| crystal | space group | case | method | result |
|---|---|---|---|---|
| PdNiSi2 | Pmc21 | +2% uniaxial strain along [001] | DFT (PBEsol) | longest Pd–neighbour distance in the first coordination sphere 2.836 Å; strain averaged over the two transverse directions -0.746 % |
| TiPdSi$_{2}$ | P2$_{1}$/m, #11 | +2.4% (100) biaxial strain | DFT (PBEsol) | longest Pd–neighbour distance in the first coordination sphere 2.675 Å; relative change in the (100) interplanar spacing -2.628 % |
| FeCoPdNi | Pmmm, #47 | under uniaxial strain of -1.5% in the [010] direction | DFT (PBEsol) | longest Pd–neighbour distance in the first coordination sphere 2.582 Å; strain averaged over the two transverse directions 0.616 % |
| PdAuSn6Bi2 | P2 | -2.4% biaxial strain in the (100) plane | DFT (PBEsol) | longest Pd–neighbour distance in the first coordination sphere 2.858 Å; relative change in the (100) interplanar spacing 3.204 % |
| PdAuSn$_{8}$ | C222, #21 | - | DFT (PBEsol) | longest Pd–neighbour distance in the first coordination sphere 2.794 Å |